Computed values

CePd2Ga2 (100) (space group P4/nmm), 4.2 Å film / PBEsol / spin polarisation near the Fermi level 70.25 % / largest spin moment on one atom 0.848 μB
L10 NiFe (110), 8.7 Å film / PBE (remark: doubtful) / spin polarisation near the Fermi level -58.41 %
V6AlSb (space group Pm-3), neutral missing Al atom (Va(Al)), 32-atom cell / PBEsol (remark: doubtful) / spin polarisation near the Fermi level -6.31 %
fct FePt (110), 5.7 Å film / PBEsol (remark: doubtful) / spin polarisation near the Fermi level -52.11 %
Fe2Co (space group Fmmm), (010) surface, 9.9 Å film / PBEsol / spin polarisation near the Fermi level -46.87 % / largest spin moment on one atom 2.683 μB
CoFe, slab cut parallel to the (100) plane, about 8 Å thick, with Mn for the outermost Fe / LDA (remark: doubtful) / spin polarisation near the Fermi level -66.19 %
L12 Ni3Fe (space group Pm-3m), (111) surface, 6.1 Å film / PBE (remark: doubtful) / spin polarisation near the Fermi level -55.39 %
Cu3Al2, slab cut parallel to the (001) plane, about 10 Å thick ({103} on the underlying tetragonal axes), with Co for the outermost Al / LDA / spin polarisation near the Fermi level -47.94 % / largest spin moment on one atom 0.904 μB
2H-BaCoO3, Sr substituting for Ba (Sr(Ba)), 25% Sr / revTPSS / spin polarisation near the Fermi level -82.42 % / net spin moment of the cell 4.013 μB / largest spin moment on one atom 0.781 μB
Au3Ag2Cu7 (space group P-4m2), Mn substituting for Cu (site 2 of 4), 7.14% Mn / PBEsol / spin polarisation near the Fermi level -11.33 % / net spin moment of the cell 4.249 μB / largest spin moment on one atom 3.872 μB
CoAgAl2, (110) film, about 8 Å thick (on the ordered crystal's own axes) / WC (remark: doubtful) / spin polarisation near the Fermi level -8.14 %
Ni2Ga2S4Br3Cl, 2D form / PBEsol (remark: doubtful) / spin polarisation near the Fermi level 5.48 %
CaCo2As2 (space group I4/mmm) / PBEsol (remark: doubtful: the average over energy may be far from the value at the Fermi level itself, and can even change the other way) / spin polarisation near the Fermi level 6.06 %
ScTaFeCo (110) (space group P4mm), 4.3 Å film / r2SCAN (remark: doubtful) / spin polarisation near the Fermi level -11.52 %
Fe2Co3Al (space group P4/mmm) / PBE (remark: doubtful) / spin polarisation near the Fermi level -22.84 %
Nb2WVO8 (space group Cmm2), (010) surface, 6.8 Å film / PBEsol (remark: not the ground state) / spin polarisation near the Fermi level -25.59 %